Simulation summary

According to SevenNet-l3i5 (machine-learned potential), ordered Al0.25Ga0.75Te0.25Se0.25S0.5 (space group #1) has a B0 of 29 GPa.
According to DFT-PBE, Si6Sn5Ge (space group #157) has a B0 of 56 GPa.
According to MACE-MPA-0 (machine-learned potential), Ba2TiRuO6 (space group #123) has a B0 of 162 GPa.
As measured, Te (P3121) has a bulk modulus of 23 GPa (298 K, isothermal). According to DFT-PBEsol, Te (space group Pm-3m) has a B0 of 58 GPa.